Task: estimate the r2SCAN meta-GGA result for a C14 TiZn₂(101̄0) slab [No. 194] (8.6 Å slab).
Answer: magnetic moment 0.47 μB/atom